K2NiF4-type K2CoF4: calculated and measured properties

Density. Experiment gives 3.22 g/cm³. Calculations give 3.36 g/cm³ with r2SCAN+rVV10, 3.348 g/cm³ with PBEsol, 3.29 g/cm³ with r2SCAN+U, 3.3 g/cm³ with r2SCAN and 3.22 g/cm³ with HSE06.

Lattice constant c. In the lab it is 13.08 Å (tetragonal) and 13.087 Å (K2NiF4 type). Calculations give 12.9 Å with PBEsol and 12.98 Å with r2SCAN.

Lattice constant a. In the lab it is 4.073 Å (K2NiF4 type) and 4.074 Å (tetragonal). Calculations give 4.049 Å with r2SCAN and 4.019 Å with PBEsol.